Computed values

* Ni2 Si4 Ti3 in C2/m, (001) surface plane, 6.8 Å thick film: r2SCAN+rVV10 surface energy σ 2.3 J m-2
* Pt4 V1 in I4/m, (110) surface plane, 13.0 Å thick film: r2SCAN+SOC (remark: doubtful: it includes the strain energy of another functional's geometry) surface energy σ 2.4 J m-2
* Au2 Cu1 Ta1 in P4/mmm, (110) surface plane, 4.1 Å thick film: BLYP (remark: doubtful: it includes the strain energy of another functional's geometry) surface energy σ 1.2 J m-2
* Au1 Rh1 Sn2 in P-3m1, (10-10) surface plane, 10.8 Å thick film: r²SCAN surface energy σ 0.9 J m-2